According to r2SCAN, a KCuHfS3(0 0 1) slab (space group No. 63) has a surface energy of 0.53 J/m2. According to r2SCAN+rVV10, an In4SnS8(01-12) slab (space group No. 160) has a surface energy of 0.36 J/m2. At the r2SCAN+rVV10 level, an ordered Sn0.1Ge0.9(1 0 0) slab (space group No. 13) (remark: may be polar) shows a surface energy of 1.19 J/m2. According to r2SCAN+rVV10, the (110) surface of Cu2SiSe3 (space group Cmc21) has a surface energy of 0.48 J/m2. At the r2SCAN level, a GaSi3C3N(1 0 0) slab (space group No. 38) (remark: may be polar) shows a surface energy of 3.01 J/m2. According to r2SCAN, the (100) surface of Pb2HfO4 (space group P42/mbc) has a surface energy of 0.40 J/m2. At the r2SCAN+rVV10 level, the (111) surface of Ta3Ir4Al2Sb3 (space group P-42m) (remark: may be polar) shows a surface energy of 1.98 J/m2. According to r2SCAN, an Ag8PbMg16CdGa6S32(0 1 -1) slab (space group No. 1) (remark: may be polar) has a surface energy of 0.53 J/m2. According to r2SCAN, the (11-20) surface of Mg4Zn3O7 (space group P63) has a surface energy of 1.34 J/m2. According to r2SCAN, an Y3Cu2Al9(1 2 1) slab (space group No. 71) has a surface energy of 1.43 J/m2. According to r2SCAN, a CdZn2F6(1 0 1) slab (space group No. 136) has a surface energy of 0.58 J/m2. According to r2SCAN, the (01-2) surface of Zn2Sn3Ta2O13 (space group P-1) has a surface energy of 1.25 J/m2. According to r2SCAN, a P2O5(0001) slab (space group No. 150) (another cut) (remark: may be polar) has a surface energy of 2.48 J/m2. At the r2SCAN+rVV10 level, a (1 1 0)-oriented surface of (C3AsN3F8)3(C3AsN3IF7) (space group No. 1) shows a surface energy of 0.15 J/m2. At the r2SCAN level, a Tl2Mg12Zn12Te13Se13(0 1 0) slab (space group No. 1) shows a surface energy of 0.48 J/m2. According to LDA, the (116) surface of SmRu2Si2 (space group I4/mmm) has a surface energy of 2.09 J/m2. At the r2SCAN level, a NaY2CuSe4(0 0 1) slab (space group No. 63) shows a surface energy of 0.45 J/m2. At the r2SCAN level, a Cs3ZnF5(1 0 0) slab (space group No. 140) shows a surface energy of 0.26 J/m2. At the r2SCAN level, a HfW3C4(01-15) slab (space group No. 160) shows a surface energy of 2.88 J/m2. According to r2SCAN, a Sc2RuGa(1 1 1) slab (space group No. 225) has a surface energy of 1.65 J/m2. At the r2SCAN level, a LiZnBe3AsTe3(11-21) slab (space group No. 156) shows a surface energy of 0.43 J/m2. At the r2SCAN level, a Mg2IrO4(1 1 0) slab (space group No. 74) (remark: may be polar) shows a surface energy of 1.57 J/m2. According to r2SCAN, a LiTa3Os4(1 1 4) slab (space group No. 139) has a surface energy of 3.11 J/m2. According to r2SCAN, a Zn6As3Br2Cl(1 0 3) slab (space group No. 24) has a surface energy of 0.31 J/m2. According to r2SCAN+D4, the (100) surface of LiBiO2(OH)2 (space group C2/c) has a surface energy of 0.37 J/m2. At the r2SCAN level, the (20-1) surface of ZnNi2O3(O2) (space group C2/m) shows a surface energy of 0.48 J/m2. According to r2SCAN, a Ga3AlSbAs3(1 2 2) slab (space group No. 25) has a surface energy of 0.68 J/m2. At the r2SCAN level, a Cs2MgSn(1 0 0) slab (space group No. 63) shows a surface energy of 0.17 J/m2. At the r2SCAN level, a Ge3Te5(10-10) slab (space group No. 164) shows a surface energy of 0.10 J/m2. According to r2SCAN+rVV10, a Co4Zn3Ga7(10-10) slab (space group No. 194) has a surface energy of 1.42 J/m2. According to PBEsol, the (01-2) surface of Ga5Al3TiO14 (space group P1) has a surface energy of 1.20 J/m2. According to r2SCAN, a Mg3Si2(3 0 1) slab (space group No. 127) has a surface energy of 0.89 J/m2.